aqueous-phase Si–N bond cleavage by H2O, aided by F⁻, in the SiN_x model cluster Si(NH2)3-N(SiH3)2, associative pathway, 3 additional explicit waters, etchant concentration 1 mol/L; ωB97M-V/C-PCM//B3LYP-D4 (remark: this method missed its lab check); relative Gibbs energy of the pre-reactive complex (25 °C, separated reactants as zero) 34.3 kJ mol⁻¹; free energy of TS1 with respect to the isolated reactants at 25 °C (Si–O formation with 2 H transfers) 97.9 kJ mol⁻¹; Gibbs free energy change for forming the intermediate adduct from the separated reactants at 25 °C 10.3 kJ mol⁻¹; ΔG(TS2, Si–N cleavage + 2 H transfers) vs. separated reactants at 25 °C 103.6 kJ mol⁻¹; ΔGPC relative to isolated reactants (T = 25 °C) -2.8 kJ mol⁻¹
Si–O bond cleavage in Si(OSiH3)F2-OSiH3 (SiO2 cluster model) by HO2⁻ in aqueous solution with the anion's O–O bond left intact, associative pathway, 3 additional explicit waters, etchant concentration 1 mol/L; LC-ωPBE-D3(BJ)/SMD//B3LYP-D4 (remark: this method missed its lab check); relative Gibbs energy of the pre-reactive complex (25 °C, separated reactants as zero) 26.8 kJ mol⁻¹; G_rel of the 1st intermediate (adduct, T = 25 °C, referenced to separated reactants) -27.9 kJ mol⁻¹; ΔG of TS2 vs. separated reactants (Si–O formation, 25 °C) -2.6 kJ mol⁻¹; ΔG(IM2) relative to isolated reactants (adduct, T = 25 °C) -5.1 kJ mol⁻¹; Gibbs free energy of TS3 (3 H transfers) relative to the separated reactants at 25 °C 24.3 kJ mol⁻¹; ΔG(INT3, adduct) vs. separated reactants at 25 °C 10.2 kJ mol⁻¹